Computed values

Q: What does r2SCAN meta-GGA give for the 180° domain wall on (010) in polar orthorhombic (Pca21) HfO2 (with the tetragonal pattern reversed and the polar layers in register, which is locally Pbca, strained across the polar axis by -3% along a and 0% along b) (remark: not checked against measurements)?
A: The domain-wall energy is -52.4 mJ/m², the barrier to translate the whole wall by one step with each O remaining in its original cation tetrahedron is 462.0 mJ/m² and the polarisation jump ΔP across the wall, oxygen not leaving its cation tetrahedron is 113.8 μC cm⁻².

Task: estimate the DFT (PBEsol) result for a 180° domain wall on the (100) plane of Pca2_1 Hf0.5Zr0.5O2 (with the tetragonal pattern kept and the polar layers in register, cations ordered in planes that alternate along c) (remark: not checked against measurements).
Answer: domain-wall energy 219.3 mJ/m², barrier to translate the whole wall by one step with each O remaining in its original cation tetrahedron 106.5 mJ/m² and polarisation jump ΔP across the wall, oxygen not leaving its cation tetrahedron 108.8 μC cm⁻²

Q: What does r2SCAN meta-GGA give for a 180° domain wall on the (010) plane of Pca2_1 ZrO2 (with the tetragonal pattern reversed and the polar layers shifted by half a cell, at -1% biaxial strain across the polar axis) (remark: not checked against measurements)?
A: The domain-wall energy is 230.1 mJ/m², the barrier to translate the whole wall by one step with each O remaining in its original cation tetrahedron is 366.8 mJ/m² and the polarisation jump ΔP across the wall, oxygen not leaving its cation tetrahedron is 110.6 μC cm⁻².

Task: estimate the LDA on r2SCAN+rVV10 geometries result for a 180° ferroelectric domain wall lying in the (31-40) plane of wurtzite LiI (IDB* wall with one kink per 3.5 unit cells, moving by kink propagation, -3% biaxial strain in the basal plane) (remark: not checked against measurements).
Answer: domain-wall energy 43.5 mJ/m² and Peierls barrier of the domain wall per unit area 24.6 mJ/m²

Q: What does LDA on r2SCAN+rVV10 geometries give for a 180° domain wall on the (010) plane of Pca2_1 Hf0.964Si0.036O2 (wall type with switched tetragonal distortion and zero relative shift of the polar layers, equivalent locally to Pbca, one random distribution of the cations, 168 sites in the model) (remark: not checked against measurements; a lower form on the path isn't counted)?
A: The domain-wall energy is -33 mJ/m².

Task: estimate the LDA on r2SCAN+rVV10 geometries result for the 180° domain wall on (11-20) in wurtzite Al0.500Mg0.250Hf0.250N (the armchair inversion boundary, one random arrangement of 240 sites) (remark: not checked against measurements).
Answer: domain-wall energy 201 mJ/m² and mean domain-wall motion barrier (rigid planar wall, one step) 102 mJ/m²

Task: estimate the PBEsol on r2SCAN+rVV10 geometries result for the 180° domain wall on (21-30) in wurtzite Al0.546Sc0.454N (an IDB* with a kink every 2½ cells, whose step moves those kinks, one random arrangement of 216 sites) (remark: not checked against measurements).
Answer: domain-wall energy 179 mJ/m²

Task: estimate the HSE06 on r2SCAN+rVV10 geometries result for a 180° ferroelectric domain wall lying in the (31-40) plane of wurtzite AlN (IDB* wall with one kink per 3.5 unit cells, moving by kink propagation, +2% biaxial strain in the basal plane) (remark: not checked against measurements).
Answer: domain-wall energy 249.6 mJ/m² and Peierls barrier of the domain wall per unit area 117.5 mJ/m²

Q: What does r2SCAN+rVV10 give for the 180° domain wall on (010) in polar orthorhombic (Pca21) Zr0.911Si0.089O2 (with the tetragonal pattern reversed and the polar layers in register, which is locally Pbca, one random arrangement of 168 sites) (remark: not checked against measurements; a lower form on the path isn't counted)?
A: The domain-wall energy is 51 mJ/m².

Task: estimate the DFT (PBEsol) result for a 180° ferroelectric domain wall lying in the (21-30) plane of wurtzite BN (IDB* wall with one kink per 2.5 unit cells, moving by kink propagation, +4% biaxial strain in the basal plane) (remark: not checked against measurements).
Answer: domain-wall energy 762.6 mJ/m² and ΔP between the adjacent domains 401.8 μC cm⁻²

Task: estimate the DFT (PBEsol) result for a 180° ferroelectric domain wall lying in the (11-20) plane of wurtzite ZnS (armchair-type inversion domain boundary, (0001) biaxial strain +2%) (remark: not checked against measurements).
Answer: domain-wall energy 153.1 mJ/m², Peierls barrier of the domain wall per unit area 121.4 mJ/m² and ΔP between the adjacent domains 122.8 μC cm⁻²

Task: estimate the r2SCAN+rVV10 result for a 180° ferroelectric domain wall lying in the (21-30) plane of wurtzite AgI (IDB* wall with one kink per 2.5 unit cells, moving by kink propagation, +3% biaxial strain in the basal plane) (remark: not checked against measurements).
Answer: domain-wall energy 15.3 mJ/m², Peierls barrier of the domain wall per unit area 16.9 mJ/m², activationless field for motion of the whole domain wall at 0 K 12 MV/cm and ΔP between the adjacent domains 37.3 μC cm⁻²

Q: What does LDA on r2SCAN+rVV10 geometries give for a 180° ferroelectric domain wall lying in the (21-30) plane of wurtzite Zn0.917Mg0.083O (IDB* inversion domain boundary, kinks every 2½ unit cells, wall step by motion of these kinks, one realization of random disorder on 216 sites) (remark: not checked against measurements)?
A: The domain-wall energy is 208 mJ/m².

Q: What does r2SCAN meta-GGA give for the 180° domain wall on (010) in polar orthorhombic (Pca21) Zr0.75Hf0.25O2 (with the tetragonal pattern kept and the polar layers in register, cations ordered with one Hf in each 12-atom cell) (remark: not checked against measurements)?
A: The domain-wall energy is 319.2 mJ/m², the barrier to translate the whole wall by one step with each O remaining in its original cation tetrahedron is 30.8 mJ/m² and the polarisation jump ΔP across the wall, oxygen not leaving its cation tetrahedron is 103.6 μC cm⁻².

Q: What does r2SCAN+rVV10 give for a 180° ferroelectric domain wall lying in the (10-10) plane of wurtzite InN (zigzag IDB*, +4% biaxial strain in the c-plane) (remark: not checked against measurements; one structure has almost no gap)?
A: The domain-wall energy is 171.9 mJ/m² and the Peierls barrier of the domain wall per unit area is 210.6 mJ/m².

Task: estimate the LDA on r2SCAN+rVV10 geometries result for a 180° ferroelectric domain wall lying in the (31-40) plane of wurtzite BeO (IDB* inversion domain boundary, kinks every 3½ unit cells, wall step by motion of these kinks) (remark: not checked against measurements).
Answer: domain-wall energy 275.7 mJ/m² and Peierls barrier of the domain wall per unit area 148.1 mJ/m²